{"compound": "BaMgBiH", "space_group": "P3m1", "system": "(11-20) surface, 4.8 Å film", "method": "MS-PBEl", "remark": "doubtful: it includes the strain energy of another functional's geometry", "γ_surf [J/m²]": 0.54}
{"compound": "Cu3NiCo6", "space_group": "No. 156", "method": "DFT-LDA", "D(E) averaged from about 0.4 eV below to about 0.4 eV above E_F [states/eV per atom]": 1.085, "spin polarisation in the vicinity of the Fermi level [%]": -47.38, "maximum spin magnetic moment on a single atom [μB]": 1.542}
{"compound": "Ta2TiGe3Si3", "space_group": "No. 5", "method": "DFT-LDA", "remark": "doubtful: it includes the strain energy of another functional's geometry", "ΔH_f [eV/atom]": -0.48}
{"compound": "Sc2AuAg3", "space_group": "P4mm", "system": "Zr substituting for Sc (next to 9 Ag and 1 Au), 1 in 8", "method": "GGA-PBEsol", "D(E) averaged from about 0.4 eV below to about 0.4 eV above E_F [states/eV per atom]": 0.396}
{"compound": "NiV5", "space_group": "No. 12", "system": "Ta_{V} (site 1 of 3), 1 out of 20", "method": "r2SCAN meta-GGA", "substitution energy [eV]": 0.25}
{"compound": "(11-20)-oriented Sn2Cu2Pd surface", "space_group": "No. 187", "system": "4.4 Å thin film", "method": "HSE06 hybrid DFT", "calculated band gap E_g [eV]": 0.00}
{"compound": "PtPd4Cu4", "space_group": "I4/mmm", "system": "(001) surface, 3.7 Å film", "method": "HSE06 hybrid DFT", "remark": "doubtful: it includes the strain energy of another functional's geometry", "γ_surf [J/m²]": 1.52}
{"compound": "(001)-oriented Co4Ir3 surface", "space_group": "No. 139", "system": "12.2 Å thin film", "method": "r2SCAN meta-GGA", "E_vac − E_F [eV]": 5.07}
{"compound": "Al4SrO7", "space_group": "No. 15", "method": "PBE0", "calculated max. energy gap near E_F [eV]": 6.290, "calculated energy gap between occupied and unoccupied states [eV]": 6.290, "experimental value": "Al4SrO7 (C2/c): optical gap 5.11 eV (powder, doped with 15% Dy3+, combustion synthesis, UV absorption)"}
{"compound": "LaLiGe2", "space_group": "No. 62", "system": "As_{Ge} (4-fold site), 1 out of 16", "method": "GGA-PBEsol", "D(E) averaged from about 0.4 eV below to about 0.4 eV above E_F [states/eV per atom]": 0.320}
{"compound": "(001)-oriented Ga4SiO8 surface", "space_group": "No. 12", "system": "7.5 Å thin film", "method": "HSE06 hybrid DFT", "γ_surf [J/m²]": 1.32}
{"compound": "Bi2STeI2", "space_group": "No. 6", "system": "sheet, thickness of 2 layers", "method": "r²SCAN+D3(BJ)", "electron effective mass [mₑ]": 0.26}
{"compound": "LiAuAgPO4", "space_group": "No. 82", "method": "r2SCAN meta-GGA", "hole conductivity effective mass (directional harmonic mean) [mₑ]": 3.273}
{"compound": "TiSiC2", "space_group": "No. 26", "method": "WC", "electron effective mass [mₑ]": 1.08}
{"compound": "(11-20)-oriented Cu6NiCo surface", "space_group": "No. 156", "system": "3.7 Å thin film", "method": "r2SCAN meta-GGA", "E_vac − E_F [eV]": 4.45}
{"compound": "CaMg2PBi", "space_group": "No. 156", "method": "r2SCAN meta-GGA", "ΔH_f [eV/atom]": -0.86}
{"compound": "Ga3Sc2YN6", "space_group": "No. 12", "system": "V_{N} (q = 0) (site 1 of 2), pure-element reservoirs, 36-atom supercell", "method": "r2SCAN meta-GGA", "ΔE_f [eV]": 3.71}
{"compound": "ReW2S4Se2", "space_group": "No. 8", "system": "sheet, thickness of 2 layers", "method": "SG4", "D(E) averaged from about 0.2 eV below to about 0.2 eV above E_F [states/eV per atom]": 0.551}
{"compound": "(0001)-oriented Al3Ti4 surface", "space_group": "No. 176", "system": "4.5 Å thin film", "method": "EAM (force field)", "γ_surf [J/m²]": 1.08}
{"compound": "(11-20)-oriented PdMgSrBa surface", "space_group": "No. 160", "system": "4.6 Å thin film", "method": "r2SCAN meta-GGA", "E_vac − E_F [eV]": 2.47}
{"compound": "GaIn6P5As2", "space_group": "No. 8", "system": "Sb_{As} (site 1 of 2), 1 out of 6", "method": "HSE06 hybrid DFT", "calculated max. energy gap near E_F [eV]": 0.471, "calculated energy gap between occupied and unoccupied states [eV]": 0.471}
{"compound": "Mg3BN3", "space_group": "P63/mmc", "system": "Te substituting for B, 1 in 6", "method": "r²SCAN+rVV10", "total spin magnetic moment of the cell [μB]": 1, "maximum spin magnetic moment on a single atom [μB]": 0.183}
{"compound": "Al5Mo", "space_group": "No. 167", "system": "Ni_{Al} (next to 9 Al and 3 Mo), 1 out of 40", "method": "r²SCAN+rVV10", "D(E) averaged from about 0.4 eV below to about 0.4 eV above E_F [states/eV per atom]": 0.224}
{"compound": "ordered Cd0.75Hg0.25S", "space_group": "No. 215", "method": "r2SCAN meta-GGA", "unit cell dimension a [Å]": 5.897}